Crystal	Symmetry	Case	Method	Remark	Result
non-crystalline SiO2 with 4.1 surface OH groups per square nanometer	-	reaction C2H2N3* + H2O → triazole + OH* at a full inhibitor layer of 1,2,4-triazole (bound by triazole + OH* → C2H2N3* + H2O; 3.4 per nm²), 1.45 nm² cell	rev-vdW-DF2//r2SCAN+rVV10	r2SCAN+rVV10 missed its lab check on layers' densities and losses; one patch of a glass that a learned potential made; the slab has a lower form	Ea from the adsorbed state 0.26 eV; ETS − E(separated reactants) -0.36 eV; reaction energy from the separated reactants to the adsorbed products -0.96 eV; ΔE, separated reactants → separated products -0.38 eV; product desorption energy 0.58 eV
amorphous organosilicate dielectric (SiCOH) averaging 0.67 methyl groups per silicon atom (simulated as Si27C18O45H54)	-	reaction Si-CH3 + H2O → Si-OH + CH4 of one molecule with one Si-CH3 bond, at one 1.83 Å bond picked for a low transition state, with the attacked Si bonded to 3 O and 1 C, and the leaving C to 3 H and 1 Si at angles of 111°, 111° and 111° to the bond	r2SCAN+rVV10	this method missed its lab check on reaction energies; the glass is a bond-switching model	Gibbs free energy of reaction at 25 °C with the byproduct released to the gas phase and each gas at 1 bar -1.06 eV; Gibbs free energy of reaction at 400 °C with the byproduct released to the gas phase and each gas at 1 bar -0.95 eV; Gibbs free energy of reaction at 900 °C with the byproduct released to the gas phase and each gas at 1 bar -0.79 eV
zinc-blende GaP	F-43m	Si on Ga's site, charge +1, atom: P with 1 Si at 2.28 Å and 3 Ga at 2.40 Å, 2.3 Å from the defect	HSE06 ΔSCF on r2SCAN geometries	such values missed their lab check, which had only other elements	P 2p BE shift vs. pristine crystal 0.72 eV
amorphous InGaZnO4 of low density (5.24 g/cm³)	-	Zn atom (bonded to 4 O; 4.00 Å from the defect) at an O vacancy (charge 0; the missing O was bonded to 1 In, 1 Ga and 1 Zn; nearest metals Zn at 1.6 Å, Ga at 1.8 Å, In at 2.5 Å, Zn at 2.6 Å and In at 3.1 Å)	HSE06 on r2SCAN geometries	such values missed their lab check; a learned potential made the glass; the sign means little, as η is near 1	⁶⁷Zn quadrupole coupling C_Q (eQV_zz/h) -24.0 MHz